We ran r2SCANh on Ag2ZnSnSeS3 [Cm] and found that its net spin moment is 0.00 μB per atom.
We ran HSE06 hybrid DFT on rhombohedral Ga3O3N [R-3m] and found that its calculated smallest direct band-gap energy Eg,dir is 3.39 eV and its calculated band gap with SOC is 3.39 eV.
We ran r2SCAN meta-GGA on the (010) facet of orthorhombic AgGaS2 [Pna2_1] and found that its ionisation energy is 6.17 eV.
We ran r2SCAN meta-GGA on hexagonal TiTaSnC [P6_3mc] and found that its net spin moment is 0.00 μB per atom.
When cubic ordered Mg0.75Zn0.25Te [P-43m] (start: HSE06) is calculated with GW (G0W0@HSE06), the calculated electronic band gap is 3.59 eV.
We ran r2SCAN+rVV10 on tetragonal Th5Ge4As [I4/m] and found that its shear modulus is 54 GPa and its E is 137 GPa.
When the (10-10) facet of hexagonal GdMgIn [P-62m] is calculated with r2SCAN+rVV10, the specific surface energy is 1.31 J m-2.
We ran r2SCAN meta-GGA on rhombohedral Mg8O7(O2) [R-3m] and found that its net spin moment is 0.00 μB per atom.
We ran r2SCAN+rVV10 on tetragonal ordered InSb0.5P0.5 [P-4m2] and found that its {001} Wulff area fraction is 0.0 %.
We ran r2SCAN+U on the (110) facet of double perovskite Ba2NiWO6 (on: anion) and found that its E_ads(H) on an anion is -0.43 eV.
When a neutral Nd vacancy in Nd4MgIr [F-43m] (Nd-rich) is calculated with r2SCAN meta-GGA, the E_form is 1.91 eV.
When V5B6 [Cmmm] is calculated with r2SCAN meta-GGA, the volume is 8.6 Å³/atom.